Simulation summary

DFT-PBEsol predicts that hexagonal CsZnP (P63/mmc, no. 194) has a bulk modulus B0 of 39 GPa.

PET-MAD-S 1.6 (machine-learned potential) predicts that cubic CaLa2Se4 (Fd-3m, no. 227) has a bulk modulus B0 of 43 GPa.

DFT-PBEsol gives tetragonal MgHfBi (P4/nmm, no. 129) a bulk modulus B0 of 69 GPa.

PET-OMAD-S (machine-learned potential) predicts that Ba2La2AgAuSe2Te4 (Amm2) has a bulk modulus B0 of 39 GPa.

DFT-PBEsol gives tetragonal SrLaNi2N2 (P-4m2, no. 115) a bulk modulus B0 of 117 GPa.

DFT (LDA) predicts that monoclinic AlGaAsSb (Cc, no. 9) has a bulk modulus B0 of 64 GPa.

PET-OMAD-S+D3(BJ) (machine-learned potential) gives tetragonal NaCa2PO (P4/mmm, no. 123) a bulk modulus B0 of 70 GPa.

MACE-MPA-0 (machine-learned potential) gives tetragonal Cu3AlS4 (I-42m, no. 121) a bulk modulus B0 of 76 GPa.

DFT-PBEsol predicts that hexagonal MoPtCu (P-6m2, no. 187) has a bulk modulus B0 of 263 GPa.

PET-OMAD-S (machine-learned potential) predicts that Sr2In3Sn (Cm) has a bulk modulus B0 of 36 GPa.

HSE12s gives Rh7Sn (Fm-3m) a bulk modulus B0 of 265 GPa.

Stillinger-Weber (force field) predicts that rhombohedral Cd2Zn4S5Se (R3m, no. 160) has a bulk modulus B0 of 80 GPa.

DFT-PBEsol predicts that monoclinic Mg2AgZn2Hg (C2/m, no. 12) has a bulk modulus B0 of 76 GPa.

PET-OMAD-S (machine-learned potential) predicts that CuIn3P2Se2 (P-4m2) has a bulk modulus B0 of 62 GPa.

SevenNet-l3i5 (machine-learned potential) predicts that orthorhombic TaRuIrCo (Pmmm, no. 47) has a bulk modulus B0 of 273 GPa.

PET-OMat-S+D3(BJ) (machine-learned potential) predicts that trigonal Sn2PtS4Se2 (P3m1, no. 156) has a bulk modulus B0 of 45 GPa.